Simulation summary

- Zr2AgAl2 (P4/mbm): r²SCAN+rVV10 N(E) within ~0.2 eV of EF 0.399 states/eV per atom
- orthorhombic ordered Al₀.₂₅In₀.₇₅O (Amm2): HISS (remark: doubtful) reciprocal of the direction-averaged inverse hole effective mass 0.867 m₀
- CaBiO2I (I4mm): DD-r²SCANH computed energy gap 3.5 eV
- trigonal Al3 As2 Sb1 (P3m1), (0001) in-plane biaxial strain of +1%: MS2 computed direct band gap 1.281 eV